DFT results

r²SCAN run on Au8Ga [Immm] finished: mean Bader basin volume (Au) = 17.9 Å³, mean Bader basin volume (Ga) = 12.7 Å³
r²SCAN run on CCe2Si2Tc2 [C2/m, monoclinic] finished: mean Bader basin volume (Ce) = 20.4 Å³, mean Bader basin volume (Tc) = 18.6 Å³, mean Bader basin volume (Si) = 19.1 Å³, mean Bader basin volume (C) = 12.6 Å³
r²SCAN run on Y7Ir2Te2 [Imm2] finished: mean Bader basin volume (Y) = 19.4 Å³, mean Bader basin volume (Ir) = 40.9 Å³, mean Bader basin volume (Te) = 40.0 Å³
r²SCAN run on AsAuO3 [C2/m, monoclinic] finished: mean Bader basin volume (Au) = 21.8 Å³, mean Bader basin volume (As) = 6.1 Å³, mean Bader basin volume (O) = 12.1 Å³
r²SCAN run on AlO6WY [P-31c, trigonal] finished: mean Bader basin volume (Y) = 12.8 Å³, mean Bader basin volume (Al) = 3.1 Å³, mean Bader basin volume (W) = 8.5 Å³, mean Bader basin volume (O) = 13.6 Å³
r²SCAN run on MgS14Sn2Y6 [P3, trigonal] finished: mean Bader basin volume (Y) = 14.7 Å³, mean Bader basin volume (Mg) = 5.4 Å³, mean Bader basin volume (Sn) = 16.2 Å³, mean Bader basin volume (S) = 27.3 Å³
r²SCAN run on CaCeH5 [I41md] finished: mean Bader basin volume (Ca) = 13.1 Å³, mean Bader basin volume (Ce) = 19.5 Å³, mean Bader basin volume (H) = 9.5 Å³
r²SCAN run on AlGa2Sc3 [P4/mmm, tetragonal] finished: mean Bader basin volume (Sc) = 12.4 Å³, mean Bader basin volume (Ga) = 25.1 Å³, mean Bader basin volume (Al) = 25.5 Å³
r²SCAN run on CaRuZn3 [Cmcm, orthorhombic] finished: mean Bader basin volume (Ca) = 14.0 Å³, mean Bader basin volume (Ru) = 20.8 Å³, mean Bader basin volume (Zn) = 17.8 Å³
r²SCAN run on Ti3NbGe2C2 [P3m1] finished: mean Bader basin volume (Ti) = 9.3 Å³, mean Bader basin volume (Nb) = 13.1 Å³, mean Bader basin volume (Ge) = 21.0 Å³, mean Bader basin volume (C) = 12.6 Å³
r²SCAN run on GeSr2Zn2 [C2/m, monoclinic] finished: mean Bader basin volume (Sr) = 21.8 Å³, mean Bader basin volume (Zn) = 29.2 Å³, mean Bader basin volume (Ge) = 33.5 Å³
r²SCAN+rVV10 run on AlHSe [Pnnm] finished: mean Bader basin volume (Al) = 6.3 Å³, mean Bader basin volume (H) = 13.3 Å³, mean Bader basin volume (Se) = 36.8 Å³